DFT results

Task: estimate the GGA-PBEsol result for YScN2 (P-3m1, No. 164).
Answer: calculated bandgap 0.00 eV

Q: What does WC give for Ti2Ta2CN (P3m1, No. 156)?
A: The calculated bandgap is 0.00 eV.